According to rev-vdW-DF2, the reaction Ru(cyclo[CCHCHCHCHCH])(tmm)* → Ru(tmm)* + cyclo[CCHCHCHCHCH]* on Ru(0001) (tmm: trimethylenemethane) has a TS Ru···C distance (bond cleavage) of 2.83 Å, a magnitude of the imaginary vibrational wavenumber at the saddle point, slab kept rigid of 43 cm^-1, a total net Bader charge of the adsorbed species in the TS geometry of -1.01 e and a ΔZPE‡ (forward) of -0.01 eV.